| formula | case | method | remark | tensile surface stress along the 5.21 Å in-plane lattice vector (compression negative) [N/m] | surface stress ⊥ 5.21 Å cell edge (+ tensile, − compressive) [N/m] | magnitude of the surface shear stress along the 5.21 Å cell edge [N/m] |
|---|---|---|---|---|---|---|
| a free-standing (-101) film of 8 cation layers cut from monoclinic (P21/c) Hf0.5Zr0.5O2 | Hf and Zr in alternate planes, with 3 × (O replaced by 2 F) on each face per 35 Å² cell | r²SCAN+rVV10 | not checked against measurements | -1.45 | -1.32 | 0.01 |